* CdInAlTe$_{4}$, isolated sheet: TPSS valence band maximum below the vacuum level 4.56 eV
* ordered InSe$_{0.5}$S$_{0.5}$, isolated sheet, -1.2% in-plane biaxial strain: MS2 (remark: doubtful) valence band maximum below the vacuum level 6.56 eV
* Sn$_{3}$PbS$_{2}$Se$_{2}$, isolated sheet: r²SCAN (remark: doubtful) valence band maximum below the vacuum level 4.57 eV
* ordered In$_{0.5}$Ga$_{0.5}$Se, isolated sheet, +2% in-plane biaxial strain: HSE06@PBE valence band maximum below the vacuum level 6.20 eV
* WS2, sheet: GGA-PBE valence band maximum below the vacuum level 5.71 eV
* Bi2SeTe2, sheet, -1% uniaxial strain in its plane, at right angles to a shortest lattice vector: GGA-PBE (remark: doubtful: the k-points may have missed a band edge, or a crossing of bands) valence band maximum below the vacuum level 5.89 eV
* ordered Sn$_{0.5}$Ge$_{0.5}$Bi$_{2}$Se$_{4}$, isolated sheet: HSE06 valence band maximum below the vacuum level 5.70 eV
* bismuth(III) chloride (BiCl$_{3}$), isolated sheet: GGA-PBE valence band maximum below the vacuum level 7.83 eV